First-principles data

r2SCAN predicts that tetragonal Rh$_{2}$Co$_{2}$Hg$_{2}$AlGa [P$\bar{4}$m2] (remark: doubtful: it includes the strain energy of another functional's geometry) has an enthalpy of mixing ΔH$_{mix}$ from the F$\bar{4}$3m end members RhCoHgAl and RhCoHgGa of -1.258 meV atom⁻¹.